Compound	Symmetry	System	Method	Remark	Result
ordered CdSnSb0.5P1.5	C2	(0 0 1) face, half a plane of Sb termination above Cd	r2SCAN+rVV10	-	surface energy 0.68 J/m²
MgTm2Se4	Fd-3m	(1 1 1) face, half a plane of Tm termination above Mg	r2SCAN+rVV10	-	surface energy 0.89 J/m²
WN2	Fd-3m	carbon-for-nitrogen substitution (C_N), equilibrated with the crystal's decomposition phases	r2SCAN with HSE06 band edges	-	formation energy with Fermi level at valence band top (charge -1) 4.54 eV
hexagonal GaYO3	P63cm	(21-30) face, half a plane of O termination above 0.5 Ga (out of YGaO), half a plane of O, YGa0.5O2 (out of GaYO3) and GaYO3, from the bulk band edges	DFT-r2SCAN	-	ionization potential 6.23 eV
CdZnSe2	P3m1	F on Se's site, site 1b at 1/3 2/3 0.85, in the growth that favours it most	r2SCAN+rVV10 with HSE06 band edges	-	formation energy with Fermi level at valence band top (charge +1) -0.24 eV; formation energy with Fermi level at valence band top (charge 0) 1.16 eV; formation energy with Fermi level at valence band top (charge -1) 2.23 eV
RhMnAs2	Pmc21	(0 1 0) face, As termination above Mn	DFT-r2SCAN	-	work function 4.89 eV
Ge2ON2	Cmc21	N vacancy	DD-RSH-CAM	further charges may be stable	transition level above valence band (+3/+1) 1.41 eV; transition level below conduction band (+3/+1) 4.30 eV; transition level above valence band (+1/0) 3.78 eV; transition level below conduction band (+1/0) 1.94 eV; transition level above valence band (0/-1) 3.81 eV; transition level below conduction band (0/-1) 1.91 eV
blossite (V2Cu2O7)	-	(0 1 0) face, O termination above CuO, from the bulk band edges	DFT-HSE06	-	ionization potential 7.97 eV
scheelite-type CrSrO4	-	lanthanum-for-strontium substitution (La_Sr), defect formation energy minimized over growth conditions	r2SCAN with HSE06 band edges	further charges may be stable	formation energy with Fermi level at valence band top (charge +1) -2.83 eV; formation energy with Fermi level at valence band top (charge 0) -0.04 eV
NbInSr2O6	P21/c	(1 0 -1) face, O termination above O and O	DFT-r2SCAN	-	outer atoms move out from slab middle (O) -0.29 Å
Bi2BaO4	C2/m	neutral vacancy on the oxygen sublattice (V_O), 4i site at (0.2, 0, 0.84), O-rich conditions	r2SCAN+rVV10	-	formation energy 3.64 eV
Mg2SnSiAs4	I-4	Sn vacancy	r2SCAN+rVV10 with HSE06 band edges	further charges may be stable	emission width at 300 K (electron capture at charge +1) 0.41 eV
HoCuS2	Pnma	self-trapped hole	DFT-r2SCAN	no self-trapped carrier was found	trapping energy 0.00 eV
pre-perovskite TiPbO3	I4/m	vacancy on the lead sublattice (V_Pb)	r2SCAN with HSE06 band edges	further charges may be stable	emission width at 300 K (electron capture at charge +1) 0.75 eV
Sr2YCu2GaO7	Ima2	(411) surface, ending in Sr over Cu2O4 (out of Cu2O5) and Y2O, from the bulk band edges	DFT-HSE06	-	electron affinity 2.97 eV
BiAgP2Se6	R-3	oxygen-for-selenium substitution (O_Se), Wyckoff site 18f, x = 0.0, y = 0.37, z = 0.63, optimal growth conditions for forming this defect	r2SCAN+rVV10 with HSE06 band edges	-	formation energy with Fermi level in mid gap 0.66 eV